At the r2SCAN+rVV10 level, monoclinic Sr2PaCl8 (strontium protactinium chloride) (No. 12) shows an electron effective mass along an axis tilted 25 degrees from [101] of 5.7 mₑ, an electron effective mass m_e* along the b direction of 11 mₑ and an electron effective mass along an axis tilted 15 degrees from [10−1] of 20 mₑ. At the r²SCAN level, trigonal TlMnAs3S6 (No. 159) shows an in-plane electron effective mass m*_ab of 2.1 mₑ and an electron effective mass along c of 0.85 mₑ. According to r2SCAN+rVV10, Mg5TeSe4 (I-4m2) has an in-plane electron effective mass m*_ab of 0.23 mₑ and an electron effective mass along c of 0.24 mₑ. At the r2SCAN+rVV10 level, C9H18Cl4N3O2P3 (P-1) shows an electron effective mass at 8° from the b axis of 2.1 mₑ, a m_e* (9° from a*) of 11 mₑ and an electron effective mass along a direction 2° from the reciprocal axis c* of 23 mₑ. At the r²SCAN level, BiNbO4 (C2) shows an effective electron mass in the a direction of 0.80 mₑ, an electron effective mass m_e* along the b direction of 1.4 mₑ and an effective electron mass along c* of 8.4 mₑ. At the r2SCAN+rVV10 level, monoclinic LiPuBr5 (lithium plutonium bromide) (No. 15) shows a m_e* (10° from a*) of 10 mₑ, a conduction-band effective mass at 10° from the c axis of 15 mₑ and an electron effective mass m_e* along the b direction of 19 mₑ. According to r2SCAN+rVV10, C9H10N4O4 (P-1) has an effective electron mass in the a direction of 1.5 mₑ and an electron effective mass at 20° from the b axis of 19 mₑ. According to r2SCAN+rVV10, C16H20CoMo6N6O22 (P-1) has an effective electron mass in the a direction of 2.3 mₑ and an electron effective mass at 12° from the b axis of 21 mₑ. At the r²SCAN level, monoclinic InAl2CrS6 (indium aluminum chromium sulfide) (No. 15) shows a m_e* (3° from a*) of 1.3 mₑ, an electron effective mass m_e* along the b direction of 2.5 mₑ and a conduction-band effective mass at 3° from the c axis of 4.4 mₑ. At the r2SCAN+U level, orthorhombic Li5CrBr2Cl6 (No. 65) shows an electron effective mass along c of 8.8 mₑ, an effective electron mass in the a direction of 9.0 mₑ and an electron effective mass m_e* along the b direction of 12 mₑ. At the r2SCAN+rVV10 level, Ba4Se3S (Pmmm) shows an electron effective mass m_e* along the b direction of 0.42 mₑ, an effective electron mass in the a direction of 0.43 mₑ and an electron effective mass along c of 0.44 mₑ. At the r²SCAN level, Sr2ZnF6 (P21/c) shows an electron effective mass along an axis tilted 12 degrees from [10−1] of 0.54 mₑ, an electron effective mass along an axis tilted 21 degrees from [101] of 0.55 mₑ and an electron effective mass m_e* along the b direction of 0.56 mₑ. According to r²SCAN, monoclinic Bi3O4F (No. 5) has a conduction-band effective mass at 24° from the c axis of 0.45 mₑ, an electron effective mass m_e* along the b direction of 0.60 mₑ and an electron effective mass along an axis tilted 15 degrees from [101] of 2.2 mₑ. At the r2SCAN+rVV10 level, monoclinic (N2H6)Br2·2H2O (No. 14) shows an electron effective mass along an axis tilted 6 degrees from [10−1] of 1.4 mₑ and an electron mass transverse to that direction of 0.41 mₑ. At the r²SCAN level, monoclinic Sr2HoSbO6 (No. 14) shows an electron effective mass m_e* along the b direction of 0.42 mₑ, an effective mass of electrons normal to the (100) plane of 0.43 mₑ and an electron effective mass along c of 0.44 mₑ. According to r²SCAN, trigonal BaBePH (No. 156) has an in-plane electron effective mass m*_ab of 0.68 mₑ and an electron effective mass along c of 0.87 mₑ. At the r2SCAN+rVV10 level, tetragonal Na3Ag2Br5 (sodium silver bromide) (No. 139) shows an in-plane electron effective mass m*_ab of 0.28 mₑ and an electron effective mass along c of 0.36 mₑ. According to r²SCAN, trigonal SrCa3N2I2 (No. 156) has an in-plane electron effective mass m*_ab of 0.64 mₑ and an electron effective mass along c of 1.6 mₑ. At the r²SCAN level, orthorhombic SrCa2ZnO4 (strontium calcium zinc oxide) (No. 63) shows an effective electron mass in the a direction of 0.40 mₑ, an electron effective mass along c of 0.41 mₑ and an electron effective mass m_e* along the b direction of 0.50 mₑ. According to r2SCAN+U+rVV10, monoclinic CaFe2Br8 (calcium iron bromide) (No. 12) has an electron effective mass along c of 5.3 mₑ and an electron effective mass m_e* along the b direction of 12 mₑ. At the r²SCAN level, orthorhombic NaCaNbO4 (sodium calcium niobium oxide) (No. 63) shows an electron effective mass m_e* along the b direction of 0.60 mₑ, an effective electron mass in the a direction of 0.65 mₑ and an electron effective mass along c of 0.70 mₑ. At the r2SCAN+rVV10 level, monoclinic C9H9N3O5 (No. 4) shows an electron effective mass m_e* along the b direction of 7.7 mₑ, an electron effective mass along an axis tilted 17 degrees from [101] of 19 mₑ and an electron effective mass along an axis tilted 13 degrees from [10−1] of 46 mₑ. According to r²SCAN, orthorhombic Gd3ONTe2 (No. 62) has an electron effective mass m_e* along the b direction of 0.27 mₑ and an effective electron mass in the a direction of 23 mₑ. According to r2SCAN+rVV10, orthorhombic CsRb2MgCl5 (cesium rubidium magnesium chloride) (No. 71) has an electron effective mass along c of 0.44 mₑ, an effective electron mass in the a direction of 0.46 mₑ and an electron effective mass m_e* along the b direction of 0.50 mₑ.